Computed values

[r²SCAN with HSE06 band edges] Al₂CaO₄ in P2₁/m, Ca interstitial (Caᵢ) (remark: further charges may be stable): (2+/+) thermodynamic transition level above the valence band edge = 5.23 eV, (2+/+) thermodynamic transition level below the conduction band edge = 1.66 eV
[HSE06 hybrid DFT] SrGa12O19 in P63/mmc, O vacancy, site 6h at 0.82 0.64 0.25 (remark: further charges may be stable; By its imaginary polar vibration the perfect crystal would distort at 0 K, and these numbers are for the undistorted form): (2+/+) thermodynamic transition level above the valence band edge = 2.43 eV, (2+/+) thermodynamic transition level below the conduction band edge = 1.55 eV, (+/0) thermodynamic transition level above the valence band edge = 2.92 eV, (+/0) thermodynamic transition level below the conduction band edge = 1.07 eV
[HSE06 hybrid DFT] baddeleyite (O₂Zr), Cl-Sc pair (ClO–ScZr) (remark: the host may rearrange around Cl_O–Sc_Zr(+4)): (4+/2+) thermodynamic transition level above the valence band edge = 0.29 eV, (4+/2+) thermodynamic transition level below the conduction band edge = 4.91 eV
[r²SCAN+rVV10 with HSE06 band edges] BaS₄Tb₂ in Pnma, Cr atom occupying a Tb lattice site (CrTb), site 4c at 0.08 0.25 0.9 (remark: further charges may be stable; 4f levels left out): (0/-) thermodynamic transition level above the valence band edge = 2.36 eV, (0/-) thermodynamic transition level below the conduction band edge = 0.22 eV